{"compound": "In dangling bond with two P and one O back bonds near the interface between Al₂O₃ and In-terminated InP(001)", "system": "0.4 Å into the InP from interface 2, the lower cation-terminated (001) face of InP against Al2O3, total charge +1, reaction: In-H + H on an anion → bare In + H2", "method": "HSE06", "remark": "one path at one site in one model; the atom ends bonded to another, not bare; not checked against measurements", "E_final − [E(isolated DB⁰) + E(H₂, gas) + E(h⁺ at InP VBM)] [eV]": -1.51}